First-principles data

DFT-LDA run on TiReFeCo (space group P4mm), Hf substituting for Ti, 25% Hf finished: lattice constant a = 3.004 Å, lattice constant c = 5.539 Å, mean distance from the doped site to its 14 nearest neighbours = 2.795 Å, change in volume per atom = 2.071 %